Calculated properties

formula; symmetry; system; method; remark; result
Ag3Cu; Pmm2; -; r2SCAN meta-GGA; -; formation energy 0.1 eV per atom
LiFeSn2O6; R3; -; r2SCAN meta-GGA; "not the ground state; without LO-TO splitting"; ω_max(Γ) 664 1/cm
ScTiP2; R-3m; at 10 GPa; DFT (PBEsol); -; atomic volume 15 Å3/atom
layered hexagonal MgMoN2; -; sheared by +2.25% between the [0001] and [11-20] axes; r2SCAN meta-GGA; -; static k value 15